r²SCAN+rVV10 run on hydroxylated (-111) face of monoclinic-phase HfO2 bearing 2.3 terminal and 2.3 bridging OH groups per square nanometer, surface Hf atom (bonded to 6 O, and to S of the adsorbate; 1.8 Å below the adsorbate-free surface's top heavy atom) beside intact adsorbed BuSH, areal coverage of 0.76 per square nanometer finished: minimum Hf–O bond length = 2.04 angstrom, longest Hf-O bond distance = 2.25 angstrom, Hf–S bond length to the adsorbate = 2.85 angstrom
r²SCAN+rVV10 run on OH-terminated α-cristobalite SiO2(101) bearing 4.9 single Si–OH groups per square nanometer, Hf atom (in C6H20Hf2N3O3; bonded to 2 O and 3 N) of the adsorbed product of the step Hf-O-H* + Hf(NMe2)4 → Hf-O-Hf(NMe2)3* + HNMe2 (earlier: HfCl4 binds at O-H and loses Cl as HCl, then H2O replaces the grafted group's Cl with OH, releasing HCl (three times)), areal coverage of 0.61 per square nanometer (remark: the product may have lower forms) finished: minimum Hf–O bond length = 2.01 angstrom, longest Hf-O bond distance = 2.34 angstrom, minimum Hf–N bond length = 2.03 angstrom, longest Hf-N bond distance = 2.14 angstrom, height relative to the topmost heavy atom of the surface before adsorption = 2.7 angstrom